{"formula": "Al", "sg": "Fm-3m, #225", "case": "cleavage through a sheet of Pd on Al sites in the (111) plane, 3.63 Pd per nm² or 1 per 4 primitive cells of the plane, neutral cell, cut between atomic planes 2.30 Å apart", "xc": "RPBE on rescaled r²SCAN geometries", "remark": "the same calculation in r2SCAN missed its lab check", "change in relaxed cleavage energy per palladium atom (energy of segregation from the crystal to the cleaved surface, negative means embrittlement) [eV]": -0.08, "relative change in relaxed cleavage energy compared with the pristine crystal [%]": -3.0}